DFT results

| Compound | System | Theory | Remark | Electric quadrupole interaction constant C_Q(⁶⁷Zn) [MHz] | η (EFG) |
|---|---|---|---|---|---|
| amorphous Ga-Zn oxide (Ga:Zn = 1:2) | Zn atom (neighbours O at 1.90, 1.95 and 2.02 Å; H at 1.66 Å; nearest metal Zn at 2.81 Å; 1.66 Å from the defect) at an O vacancy holding one H (charge +1; as H on metal; the missing O was bonded to 4 Zn; nearest metals Zn at 1.7 Å, Zn at 2.0 Å, Zn at 2.2 Å, Zn at 2.7 Å and Zn at 3.2 Å) | LAK on r2SCAN geometries | such values missed their lab check; a learned potential made the glass | 19.6 | 0.54 |